According to HSE, ordered Mg0.25Zn0.5Cd0.25Te0.25S0.25Se0.5 (Pm) has a S–neighbour distance averaged over the 4 closest atoms of 2.484 Å and a Te–neighbour distance averaged over the 4 closest atoms of 2.674 Å.
At the SevenNet-l3i5 (machine-learned potential) level, SrAuSn (P4/nmm) shows a formation energy from the elements of -0.7 eV/atom.
According to PET-MAD-S 1.6+D3(BJ) (machine-learned potential), HgGaBr4 (P-1) (at 4.5 GPa) has a lowest Γ-point phonon frequency excluding acoustic modes (imaginary reported as negative) of 26.89 cm^-1.
According to GGA-PBEsol, Sn2GeSi5 (P3m1) (-0.8% biaxial strain in the (0001) plane) (remark: without LO-TO splitting) has a maximum zone-center phonon frequency (no LO-TO splitting) of 451 cm^-1.